First-principles data

According to r2SCAN, YBS3 in P21/c has an electron mass (normal to the ab plane) of 0.75 m_e, an electron mass (along a) of 1.1 m_e and an electron mass (along b) of 2.1 m_e. According to r²SCAN+rVV10, Ba2SeBr2 in R-3m has an electron mass (in the ab plane) of 0.58 m_e and an electron mass (along c) of 1.4 m_e. According to r²SCAN+rVV10, Bi2Ba2O2Se3 in C2/m has an electron mass (along b) of 0.14 m_e, an electron mass (at 16° from a) of 3.1 m_e and an electron mass (at 16° from the normal to the ab plane) of 5.2 m_e. According to r²SCAN+rVV10, Sr3Ce2PuAs6 in C2/m has an electron mass (along b) of 24 m_e and an electron mass (at 3° from [101]) of 49 m_e.